Computed values

Calculations on CrCoSi2 [No. 4] (double counting: fixed, bands: r2scan, kelvin: 600) with r2SCAN+DMFT at 600 K with a fixed double counting yield a spectral weight on magnetic ions normalised to the total at the poorer edge of the DMFT energy gap, assigned 0 if there is no gap or a broad band sets it of 0.00 %.
Calculations on HgAs2S4 [No. 5] with r2SCAN+rVV10, harmonic (remark: relaxed again to a volume 9% smaller than its try's) yield a softest optical mode frequency at the Γ point (r2SCAN, negative for an unstable mode) of 55 1/cm, a maximum Γ-point phonon frequency ω_max (r²SCAN, no non-analytic term correction) of 380 1/cm, a minimum r2SCAN phonon frequency at cell-doubling zone-boundary points (negative if imaginary) of 11 1/cm, a r2SCAN imaginary soft-mode frequency (most negative value, 0 if none) of 0 1/cm, a highest phonon frequency calculated with r2SCAN of 398 1/cm and an avg. phonon freq. (DFT, r2SCAN) of 190 1/cm.
Calculations on OsSbSe [Pbca] with r2SCAN+rVV10 yield a calculated electronic band gap of 1.0 eV.
Calculations on VCo3Pd2 [P-62m] (double counting: fixed, bands: pbesol, kelvin: 600) with PBEsol+DMFT at 600 K with a fixed double counting, paramagnetic yield a paramagnetic DMFT band gap of 0.0 eV, a m*/m_band (DMFT) of 2.19, a linear specific-heat coefficient γ (DMFT, per f.u.) of 47.2 mJ/(mol K²), a largest long-lived local moment along one axis in paramagnetic DMFT of 0.77 μ_B and a highest DMFT-calculated instantaneous local moment along the quantization axis of 1.97 μ_B.
Calculations on Pt3P4 [No. 1] with r2SCAN+rVV10 yield a total magnetic moment per atom of 0.0 μ_B/atom.
With r2SCAN, we obtain for TaBeB [No. 189] a shear modulus μ of 154 GPa and a Young's modulus E of 380 GPa.
Calculations on NiAl3SiN5 [No. 105] with r2SCAN yield a ΔEf of -1.2 eV/atom.
Calculations on BrF5 (bromine pentafluoride) [No. 36] with HSE06 yield a calculated electronic band gap of 5.3 eV.
Calculations on BiMnO2F [No. 9] with HSE06 yield a calculated electronic band gap of 3.1 eV.
With r2SCAN+rVV10, we obtain for Pd2Au2MoTe5 [No. 123] a volume of 23 Å³ per atom.
Calculations on MgAl3GeN5 [No. 160] with r2SCAN yield a calculated density of 2.97 g cm⁻³, an energy above the convex hull of competing phases of 210 meV/atom and an energy of cohesion of 5.09 eV/atom.
With r2SCAN+rVV10, we obtain for AlTaWO7 [No. 52] a total magnetic moment per atom of 0.0 μ_B/atom.
With r2SCAN+rVV10, we obtain for Sb2Se3 (antimony selenide) [No. 12] a calculated density of 5.75 g cm⁻³, an energy above the convex hull of competing phases of 16 meV/atom and an energy of cohesion of 3.01 eV/atom. In experiments on Sb2Se3 (Pnma), the cohesive energy is 2.82 eV per atom (heats of formation). In experiments on Sb2Se3 (orthorhombic, Pnma), the density is 5.81 g/cm³ (298 K).
With r2SCAN, we obtain for Sc6Mn3Ni6Ir2Ga [No. 164] (remark: the magnetic order is undecided) a maximum magnetic moment on an individual atom of 3.12 μ_B, a saturation magnetization of 0.00 T, a modulus of the electron spin polarization P(EF) of 0.00 % and a min(E_non-FM) − EFM of -175 meV per magnetic atom.
With r2SCAN, we obtain for SrIn2RuO6 [No. 146] a volume of 12 Å³ per atom.
Calculations on the (1 1 1) Au2Ga3Al surface [No. 20] with r2SCAN yield an E_surf of 0.9 J m⁻².